DFT results

YbLa2O4I (space group P4/mmm) | MACE-MPA-0 (machine-learned potential) | elastic tensor component C11 120.4 GPa | elastic tensor component C12 36.76 GPa | elastic tensor component C13 44.41 GPa | elastic tensor component C33 106.9 GPa | elastic tensor component C44 13.66 GPa
Ba2UCuO6 (space group Fm-3m, no. 225) | GGA-PBEsol (remark: doubtful: the cell is unstable against strain in DFT) | elastic tensor component C11 46.48 GPa | elastic tensor component C12 155.8 GPa | elastic tensor component C44 48.20 GPa
CsGeSbCl6 (space group P312) | r²SCAN (remark: doubtful: the cell is unstable against strain in DFT) | elastic tensor component C11 17.14 GPa | elastic tensor component C12 22.73 GPa | elastic tensor component C13 10.87 GPa | elastic tensor component C33 14.34 GPa | elastic tensor component C44 5.91 GPa
Ba3ScPt4 (space group P4/mmm, no. 123) | SevenNet-0 (machine-learned potential) | elastic tensor component C11 67.07 GPa | elastic tensor component C12 45.98 GPa | elastic tensor component C13 38.97 GPa | elastic tensor component C33 90.96 GPa | elastic tensor component C44 -1.94 GPa
MnIn12 (space group Im-3, no. 204) | SevenNet-l3i5 (machine-learned potential) | elastic tensor component C11 38.77 GPa | elastic tensor component C12 35.63 GPa | elastic tensor component C44 0.20 GPa
Hg2Al3 (space group P-3m1, no. 164) | PET-OMAD-S (machine-learned potential) | elastic tensor component C11 62.22 GPa | elastic tensor component C12 70.01 GPa | elastic tensor component C13 52.71 GPa | elastic tensor component C33 81.88 GPa | elastic tensor component C44 1.38 GPa
MgCoPt2B (space group P4/mmm, no. 123) | HSE (remark: doubtful: the cell is unstable against strain in DFT) | elastic tensor component C11 393.8 GPa | elastic tensor component C12 111.5 GPa | elastic tensor component C13 103.0 GPa | elastic tensor component C33 323.9 GPa | elastic tensor component C44 74.38 GPa
Rb2AgNbO4 (space group I-42m, no. 121) | r²SCAN | elastic tensor component C11 44.96 GPa | elastic tensor component C12 41.47 GPa | elastic tensor component C13 36.15 GPa | elastic tensor component C33 94.98 GPa | elastic tensor component C44 -8.09 GPa
LiScPdNi (space group F-43m, no. 216), lattice fixed to that of MgScPdNi | GGA-PBEsol (remark: doubtful: differences from other cells or methods may come from unequal k-meshes, smearings or other settings) | elastic tensor component C11 58.20 GPa | elastic tensor component C12 76.24 GPa | elastic tensor component C44 36.38 GPa
Ni3N2 (space group R-3c) | GGA-PBEsol (remark: doubtful: the cell is unstable against strain in DFT) | elastic tensor component C11 242.7 GPa | elastic tensor component C12 341.1 GPa | elastic tensor component C13 196.1 GPa | elastic tensor component C33 222.3 GPa | elastic tensor component C44 -6.08 GPa
HgIn7 (space group Fm-3m, no. 225) | SevenNet-l3i5 (machine-learned potential) | elastic tensor component C11 24.68 GPa | elastic tensor component C12 28.56 GPa | elastic tensor component C44 -2.13 GPa
PdNiInSn (space group P4mm) | SevenNet-0 (machine-learned potential) | elastic tensor component C11 88.66 GPa | elastic tensor component C12 97.73 GPa | elastic tensor component C13 76.81 GPa | elastic tensor component C33 155.5 GPa | elastic tensor component C44 -19.94 GPa
Y2Ni3SnGe4 (space group P-4m2) | MACE-MPA-0 (machine-learned potential) | elastic tensor component C11 142.2 GPa | elastic tensor component C12 60.83 GPa | elastic tensor component C13 79.92 GPa | elastic tensor component C33 176.2 GPa | elastic tensor component C44 -74.67 GPa
Ta2Pt (space group I4/mmm, no. 139) | EAM (force field) (remark: doubtful: it relaxed to a cell whose proportions differ from the given one's by over 8%) | elastic tensor component C11 345.0 GPa | elastic tensor component C12 69.16 GPa | elastic tensor component C13 151.2 GPa | elastic tensor component C33 226.8 GPa | elastic tensor component C44 40.31 GPa
RuPtAgAl (space group F-43m) | MACE-MPA-0 (machine-learned potential) | elastic tensor component C11 150.4 GPa | elastic tensor component C12 169.9 GPa | elastic tensor component C44 62.58 GPa
SnCdZn2O4 (space group P3m1, no. 156) | MACE-MPA-0 (machine-learned potential) | elastic tensor component C11 115.1 GPa | elastic tensor component C12 73.30 GPa | elastic tensor component C13 69.73 GPa | elastic tensor component C33 167.7 GPa | elastic tensor component C44 -72.79 GPa